{"formula": "Ir1 Rh1 Sr2 Zn4", "sg": "Amm2, orthorhombic", "case": "shear strain of +3.38% between the [001] and [100] directions", "xc": "MS0", "DOS within ~0.2 eV of EF [states/eV per atom]": 0.493}
{"formula": "Al2 Ge1 O6 Zn1", "sg": "P-3m1, trigonal", "xc": "rev-vdW-DF2", "VRH shear modulus G [GPa]": 50.36, "E_Hill [GPa]": 126.2, "elastic constant C11 [GPa]": 283.2, "elastic constant C12 [GPa]": 110.5, "elastic constant C13 [GPa]": 36.28, "elastic constant C33 [GPa]": 63.73}
{"formula": "Au4 Ge1 Zn4", "sg": "I4/mmm, tetragonal", "xc": "MACE-MPA-0 (machine-learned potential)", "atomic volume [Å3/atom]": 16.7}
{"formula": "Os1 S2", "sg": "Pnnm, orthorhombic", "xc": "PBE0", "computed Eg (direct) [eV]": 1.780}
{"formula": "Ag2 Cd2 Pt1", "sg": "Cm, monoclinic", "xc": "HSEsol", "computed band gap Eg [eV]": 0.00}
{"formula": "Ag1 C2 K1 N2", "sg": "R-3m, rhombohedral", "case": "uniaxial [1-100] strain of -3%, laterally clamped", "xc": "hybrid DFT (HSE06)", "computed Eg (direct) [eV]": 4.670}
{"formula": "As1 Ga5 N2 P2", "sg": "C2, monoclinic", "case": "chemically ordered, Imm2", "xc": "GLLB-SC", "computed band gap Eg [eV]": 1.04}
{"formula": "Fe5 Ni2 Rh1", "sg": "I4/mmm, tetragonal", "xc": "DFT (PBEsol)", "atomic volume [Å3/atom]": 11.4}
{"formula": "ordered ScAl3As0.5P1.5", "sg": "Amm2, orthorhombic", "xc": "TM", "remark": "doubtful: it includes the strain energy of another functional's geometry", "formation energy [eV per atom]": -0.34}
{"formula": "Bi1 O6 Sb1 Sr2", "sg": "R-3, rhombohedral", "case": "under 4 GPa", "xc": "hybrid DFT (HSE06)", "computed Eg (direct) [eV]": 4.183, "harmonic mean of the directional hole effective masses [m_e]": 0.914}
{"formula": "AgI3", "sg": "R-3m", "case": "at 1.5 GPa", "xc": "PET-OMAD-S+D3(BJ) (machine-learned potential)", "atomic volume [Å3/atom]": 33.0}
{"formula": "Co6Pd2FeNi", "sg": "Amm2", "xc": "DFT (r2SCAN)", "atomic volume [Å3/atom]": 11.8}
{"formula": "Ir2 Mg1 Pb2", "sg": "Pmmn, orthorhombic", "case": "lattice parameters set to MgIr2Sn2 values", "xc": "hybrid DFT (HSE06)", "DOS within ~0.2 eV of EF [states/eV per atom]": 0.335}
{"formula": "C4 Mo1 Zr3", "sg": "I4/mmm, tetragonal", "case": "lattice parameters set to Ti3MoC4 values", "xc": "DFT (r2SCAN)", "DOS within ~0.2 eV of EF [states/eV per atom]": 0.291}
{"formula": "hexagonal Cr2N", "case": "-1.6% axial strain in the [0001] direction", "xc": "PBEsol+DMFT", "largest long-lived d-shell local moment in the paramagnetic state [Bohr magnetons]": 0.461, "largest instantaneous d-electron local moment [Bohr magnetons]": 2.068, "quasiparticle mass enhancement": 1.547}
{"formula": "Bi1 Br1 Ca4 Te2", "sg": "Cccm, orthorhombic", "xc": "PET-OMat-S+D3(BJ) (machine-learned potential)", "shear sound speed (polycrystalline) [km s⁻¹]": 2.227, "elastic Debye temperature θD [K]": 234.0}
{"formula": "CuAgCdGeSe2Te2", "sg": "P1", "xc": "DFT (r2SCAN)", "d_max from Ag to its first coordination shell [Å]": 2.768}
{"formula": "N6 Sc5 Y1", "sg": "P4/mmm, tetragonal", "xc": "PBEsol0", "computed band gap Eg [eV]": 1.54}
{"formula": "CmPt2", "sg": "Fd-3m, cubic", "case": "+1% axial strain in the [111] direction", "xc": "hybrid DFT (HSE06)", "computed band gap Eg [eV]": 0.00}
{"formula": "F3 In1", "sg": "R-3c, rhombohedral", "case": "(0001)-plane biaxial strain: +1.5%, cell clamped out of plane", "xc": "DFT (PBEsol)", "lowest optical phonon frequency at Γ (imaginary shown as negative) [1/cm]": 100.1, "mean high-frequency relative permittivity": 2.310, "mean long-wavelength refractive index": 1.520, "birefringence (ne − no)": 0.015, "lab value": "unstrained F3 In1 (R-3c): refractive index = 1.453 (at 589 nm)"}
{"formula": "Cd4 Hg2 S3 Se3", "sg": "P3m1, trigonal", "case": "biaxially strained by -0.8% in the (0001) plane", "xc": "DFT (r2SCAN)", "atomic volume [Å3/atom]": 27.1}
{"formula": "Rb1 Sc5 Te8", "sg": "C2/m, monoclinic", "case": "-2% axial strain in the [100] direction", "xc": "MACE-MPA-0+D3(BJ) (machine-learned potential)", "elastic strain energy [meV per atom]": 1.832, "uniaxial stress (tension positive) [GPa]": -0.984}
{"formula": "Ca4 Se1 Sr2 Te5", "sg": "C2/m, monoclinic", "case": "-1% axial strain in the [010] direction", "xc": "DFT (r2SCAN)", "remark": "doubtful", "effective mass of electrons [m_e]": 0.37}
{"formula": "Ru1 Si1 Ti1", "sg": "Pnma, orthorhombic", "case": "+2% axial strain in the [010] direction", "xc": "r2SCAN+D3(BJ)", "elastic strain energy [meV per atom]": 3.512, "uniaxial stress (tension positive) [GPa]": 3.600}